First-principles data

formula & method & remark & 200 °C forward rate constant, log10(k/s⁻¹) & 300 °C forward rate constant, log10(k/s⁻¹) & 400 °C forward rate constant, log10(k/s⁻¹) & 300 °C reverse rate constant per site at unit coverages, log10(k/s⁻¹) \\
\hline
SiBrCH₃* dissociation to SiCH₃* + Br* at the (110) surface of molybdenum & harmonic transition-state theory on optB88-vdW//rev-vdW-DF2 & the same calculation in rev-vdW-DF2 missed its lab check on barriers; the saddle is mainly another motion than the bond's breaking & 11.8 & 11.9 & 12.0 & -4.2 \\